{"formula": "B6Cs2H24LiY", "sg": "Fm-3", "xc": "r2SCAN meta-GGA", "vibrational Helmholtz free energy at 50 K [meV atom⁻¹]": 194, "vibrational Helmholtz free energy at 100 K [meV atom⁻¹]": 192, "vibrational Helmholtz free energy at 200 K [meV atom⁻¹]": 185, "vibrational Helmholtz free energy at 298 K [meV atom⁻¹]": 173, "vibrational Helmholtz free energy at 600 K [meV atom⁻¹]": 118, "vibrational Helmholtz free energy at 1000 K [meV atom⁻¹]": 6}
{"formula": "ZnBe2Se3", "sg": "Cc", "xc": "r2SCAN meta-GGA", "vibrational Helmholtz free energy at 50 K [meV atom⁻¹]": 49, "vibrational Helmholtz free energy at 100 K [meV atom⁻¹]": 46, "vibrational Helmholtz free energy at 200 K [meV atom⁻¹]": 32, "vibrational Helmholtz free energy at 298 K [meV atom⁻¹]": 9, "vibrational Helmholtz free energy at 600 K [meV atom⁻¹]": -100, "vibrational Helmholtz free energy at 1000 K [meV atom⁻¹]": -302}
{"formula": "Ba2O8Sn3", "sg": "C2/m", "xc": "r2SCAN meta-GGA", "vibrational Helmholtz free energy at 50 K [meV atom⁻¹]": 59, "vibrational Helmholtz free energy at 100 K [meV atom⁻¹]": 57, "vibrational Helmholtz free energy at 200 K [meV atom⁻¹]": 46, "vibrational Helmholtz free energy at 298 K [meV atom⁻¹]": 27, "vibrational Helmholtz free energy at 600 K [meV atom⁻¹]": -69, "vibrational Helmholtz free energy at 1000 K [meV atom⁻¹]": -253}
{"formula": "S4Sr2V", "sg": "Pnn2", "xc": "r²SCAN+rVV10", "vibrational Helmholtz free energy at 50 K [meV atom⁻¹]": 35, "vibrational Helmholtz free energy at 100 K [meV atom⁻¹]": 31, "vibrational Helmholtz free energy at 200 K [meV atom⁻¹]": 12, "vibrational Helmholtz free energy at 298 K [meV atom⁻¹]": -18, "vibrational Helmholtz free energy at 600 K [meV atom⁻¹]": -150, "vibrational Helmholtz free energy at 1000 K [meV atom⁻¹]": -383}
{"formula": "Nd4N2Se3", "sg": "C2/c", "xc": "r2SCAN meta-GGA", "vibrational Helmholtz free energy at 50 K [meV atom⁻¹]": 36, "vibrational Helmholtz free energy at 100 K [meV atom⁻¹]": 31, "vibrational Helmholtz free energy at 200 K [meV atom⁻¹]": 11, "vibrational Helmholtz free energy at 298 K [meV atom⁻¹]": -19, "vibrational Helmholtz free energy at 600 K [meV atom⁻¹]": -153, "vibrational Helmholtz free energy at 1000 K [meV atom⁻¹]": -390}
{"formula": "Ni19Ge12", "sg": "C2", "xc": "r2SCAN meta-GGA", "vibrational Helmholtz free energy at 50 K [meV atom⁻¹]": 33, "vibrational Helmholtz free energy at 100 K [meV atom⁻¹]": 30, "vibrational Helmholtz free energy at 200 K [meV atom⁻¹]": 12, "vibrational Helmholtz free energy at 298 K [meV atom⁻¹]": -16, "vibrational Helmholtz free energy at 600 K [meV atom⁻¹]": -144, "vibrational Helmholtz free energy at 1000 K [meV atom⁻¹]": -374}
{"formula": "GeO3Tl2", "sg": "Cmc2_1", "xc": "r²SCAN+rVV10", "vibrational Helmholtz free energy at 50 K [meV atom⁻¹]": 49, "vibrational Helmholtz free energy at 100 K [meV atom⁻¹]": 43, "vibrational Helmholtz free energy at 200 K [meV atom⁻¹]": 22, "vibrational Helmholtz free energy at 298 K [meV atom⁻¹]": -7, "vibrational Helmholtz free energy at 600 K [meV atom⁻¹]": -137, "vibrational Helmholtz free energy at 1000 K [meV atom⁻¹]": -366}
{"formula": "Heusler Pd2SnY", "xc": "r2SCAN meta-GGA", "vibrational Helmholtz free energy at 50 K [meV atom⁻¹]": 17, "vibrational Helmholtz free energy at 100 K [meV atom⁻¹]": 9, "vibrational Helmholtz free energy at 200 K [meV atom⁻¹]": -22, "vibrational Helmholtz free energy at 298 K [meV atom⁻¹]": -65, "vibrational Helmholtz free energy at 600 K [meV atom⁻¹]": -240, "vibrational Helmholtz free energy at 1000 K [meV atom⁻¹]": -533}
{"formula": "Al2GeO5", "sg": "Cmcm", "xc": "r2SCAN meta-GGA", "vibrational Helmholtz free energy at 50 K [meV atom⁻¹]": 86, "vibrational Helmholtz free energy at 100 K [meV atom⁻¹]": 86, "vibrational Helmholtz free energy at 200 K [meV atom⁻¹]": 81, "vibrational Helmholtz free energy at 298 K [meV atom⁻¹]": 70, "vibrational Helmholtz free energy at 600 K [meV atom⁻¹]": 6, "vibrational Helmholtz free energy at 1000 K [meV atom⁻¹]": -133}
{"formula": "Ag3BO3", "sg": "R-3c", "xc": "r2SCAN meta-GGA", "vibrational Helmholtz free energy at 50 K [meV atom⁻¹]": 67, "vibrational Helmholtz free energy at 100 K [meV atom⁻¹]": 62, "vibrational Helmholtz free energy at 200 K [meV atom⁻¹]": 43, "vibrational Helmholtz free energy at 298 K [meV atom⁻¹]": 16, "vibrational Helmholtz free energy at 600 K [meV atom⁻¹]": -101, "vibrational Helmholtz free energy at 1000 K [meV atom⁻¹]": -311}
{"formula": "Ga5La3O12", "sg": "Ia-3d", "xc": "r2SCAN meta-GGA", "vibrational Helmholtz free energy at 50 K [meV atom⁻¹]": 63, "vibrational Helmholtz free energy at 100 K [meV atom⁻¹]": 61, "vibrational Helmholtz free energy at 200 K [meV atom⁻¹]": 52, "vibrational Helmholtz free energy at 298 K [meV atom⁻¹]": 36, "vibrational Helmholtz free energy at 600 K [meV atom⁻¹]": -52, "vibrational Helmholtz free energy at 1000 K [meV atom⁻¹]": -225}
{"formula": "Au2LaSi2", "sg": "I4/mmm", "xc": "r2SCAN meta-GGA", "vibrational Helmholtz free energy at 50 K [meV atom⁻¹]": 28, "vibrational Helmholtz free energy at 100 K [meV atom⁻¹]": 22, "vibrational Helmholtz free energy at 200 K [meV atom⁻¹]": -2, "vibrational Helmholtz free energy at 298 K [meV atom⁻¹]": -37, "vibrational Helmholtz free energy at 600 K [meV atom⁻¹]": -188, "vibrational Helmholtz free energy at 1000 K [meV atom⁻¹]": -446}
{"formula": "CsAgCl2", "sg": "P4/nmm", "xc": "r²SCAN+rVV10", "vibrational Helmholtz free energy at 50 K [meV atom⁻¹]": 16, "vibrational Helmholtz free energy at 100 K [meV atom⁻¹]": 7, "vibrational Helmholtz free energy at 200 K [meV atom⁻¹]": -27, "vibrational Helmholtz free energy at 298 K [meV atom⁻¹]": -72, "vibrational Helmholtz free energy at 600 K [meV atom⁻¹]": -254, "vibrational Helmholtz free energy at 1000 K [meV atom⁻¹]": -556}
{"formula": "C2TaZr", "sg": "R-3m", "xc": "r2SCAN meta-GGA", "vibrational Helmholtz free energy at 50 K [meV atom⁻¹]": 70, "vibrational Helmholtz free energy at 100 K [meV atom⁻¹]": 68, "vibrational Helmholtz free energy at 200 K [meV atom⁻¹]": 59, "vibrational Helmholtz free energy at 298 K [meV atom⁻¹]": 43, "vibrational Helmholtz free energy at 600 K [meV atom⁻¹]": -40, "vibrational Helmholtz free energy at 1000 K [meV atom⁻¹]": -207}
{"formula": "CoFeLaO6Sr", "sg": "Cm", "xc": "r²SCAN+U", "vibrational Helmholtz free energy at 50 K [meV atom⁻¹]": 57, "vibrational Helmholtz free energy at 100 K [meV atom⁻¹]": 55, "vibrational Helmholtz free energy at 200 K [meV atom⁻¹]": 45, "vibrational Helmholtz free energy at 298 K [meV atom⁻¹]": 27, "vibrational Helmholtz free energy at 600 K [meV atom⁻¹]": -66, "vibrational Helmholtz free energy at 1000 K [meV atom⁻¹]": -247}
{"formula": "CrF5In2", "sg": "P-1", "xc": "r²SCAN+U+rVV10", "vibrational Helmholtz free energy at 50 K [meV atom⁻¹]": 41, "vibrational Helmholtz free energy at 100 K [meV atom⁻¹]": 37, "vibrational Helmholtz free energy at 200 K [meV atom⁻¹]": 19, "vibrational Helmholtz free energy at 298 K [meV atom⁻¹]": -10, "vibrational Helmholtz free energy at 600 K [meV atom⁻¹]": -136, "vibrational Helmholtz free energy at 1000 K [meV atom⁻¹]": -362}
{"formula": "CN2Zn", "sg": "R-3m", "xc": "r2SCAN meta-GGA", "vibrational Helmholtz free energy at 50 K [meV atom⁻¹]": 101, "vibrational Helmholtz free energy at 100 K [meV atom⁻¹]": 99, "vibrational Helmholtz free energy at 200 K [meV atom⁻¹]": 91, "vibrational Helmholtz free energy at 298 K [meV atom⁻¹]": 75, "vibrational Helmholtz free energy at 600 K [meV atom⁻¹]": -6, "vibrational Helmholtz free energy at 1000 K [meV atom⁻¹]": -163}
{"formula": "orthorhombic H2KO4P", "xc": "r2SCAN meta-GGA", "vibrational Helmholtz free energy at 50 K [meV atom⁻¹]": 135, "vibrational Helmholtz free energy at 100 K [meV atom⁻¹]": 134, "vibrational Helmholtz free energy at 200 K [meV atom⁻¹]": 125, "vibrational Helmholtz free energy at 298 K [meV atom⁻¹]": 111, "vibrational Helmholtz free energy at 600 K [meV atom⁻¹]": 42, "vibrational Helmholtz free energy at 1000 K [meV atom⁻¹]": -94}
{"formula": "ZrSi2-type HfSi2", "xc": "r2SCAN meta-GGA", "vibrational Helmholtz free energy at 50 K [meV atom⁻¹]": 46, "vibrational Helmholtz free energy at 100 K [meV atom⁻¹]": 44, "vibrational Helmholtz free energy at 200 K [meV atom⁻¹]": 32, "vibrational Helmholtz free energy at 298 K [meV atom⁻¹]": 10, "vibrational Helmholtz free energy at 600 K [meV atom⁻¹]": -95, "vibrational Helmholtz free energy at 1000 K [meV atom⁻¹]": -294}
{"formula": "MnZrTe3", "sg": "P21/m", "xc": "r²SCAN+rVV10", "vibrational Helmholtz free energy at 50 K [meV atom⁻¹]": 22, "vibrational Helmholtz free energy at 100 K [meV atom⁻¹]": 16, "vibrational Helmholtz free energy at 200 K [meV atom⁻¹]": -9, "vibrational Helmholtz free energy at 298 K [meV atom⁻¹]": -46, "vibrational Helmholtz free energy at 600 K [meV atom⁻¹]": -203, "vibrational Helmholtz free energy at 1000 K [meV atom⁻¹]": -471}
{"formula": "BaIn2O14P4", "sg": "C2/c", "xc": "r2SCAN meta-GGA", "vibrational Helmholtz free energy at 50 K [meV atom⁻¹]": 90, "vibrational Helmholtz free energy at 100 K [meV atom⁻¹]": 88, "vibrational Helmholtz free energy at 200 K [meV atom⁻¹]": 79, "vibrational Helmholtz free energy at 298 K [meV atom⁻¹]": 64, "vibrational Helmholtz free energy at 600 K [meV atom⁻¹]": -16, "vibrational Helmholtz free energy at 1000 K [meV atom⁻¹]": -172}
{"formula": "orthorhombic BaF2", "sg": "Pnma", "xc": "r2SCAN meta-GGA", "vibrational Helmholtz free energy at 50 K [meV atom⁻¹]": 32, "vibrational Helmholtz free energy at 100 K [meV atom⁻¹]": 29, "vibrational Helmholtz free energy at 200 K [meV atom⁻¹]": 10, "vibrational Helmholtz free energy at 298 K [meV atom⁻¹]": -19, "vibrational Helmholtz free energy at 600 K [meV atom⁻¹]": -151, "vibrational Helmholtz free energy at 1000 K [meV atom⁻¹]": -385}
{"formula": "BeLi2O4Si", "sg": "C222_1", "xc": "r2SCAN meta-GGA", "vibrational Helmholtz free energy at 50 K [meV atom⁻¹]": 97, "vibrational Helmholtz free energy at 100 K [meV atom⁻¹]": 97, "vibrational Helmholtz free energy at 200 K [meV atom⁻¹]": 93, "vibrational Helmholtz free energy at 298 K [meV atom⁻¹]": 84, "vibrational Helmholtz free energy at 600 K [meV atom⁻¹]": 27, "vibrational Helmholtz free energy at 1000 K [meV atom⁻¹]": -101}
{"formula": "KGa(SeO4)2", "sg": "C2/m", "xc": "r2SCAN meta-GGA", "vibrational Helmholtz free energy at 50 K [meV atom⁻¹]": 72, "vibrational Helmholtz free energy at 100 K [meV atom⁻¹]": 70, "vibrational Helmholtz free energy at 200 K [meV atom⁻¹]": 59, "vibrational Helmholtz free energy at 298 K [meV atom⁻¹]": 40, "vibrational Helmholtz free energy at 600 K [meV atom⁻¹]": -51, "vibrational Helmholtz free energy at 1000 K [meV atom⁻¹]": -226}